Calculated properties

Crystal & Case & Method & Shortest N–Mo distance between the molecule and the surface (N in the molecule, Mo in the surface) [Å] & Minimum distance between molybdenum atoms of the molecule and surface molybdenum atoms [Å] & Δd$_{max}$(Mo–N)/d$_{0}$ upon adsorption [%] & net Bader charge of the adsorbed molecule [e] \\
\hline
clean Mo(110) & bis(tert-butylimido)bis(dimethylamido)molybdenum adsorbed, cell footprint 1.54 nm² & r2SCAN+rVV10 & 1.97 & 2.65 & 18 & -1.70 \\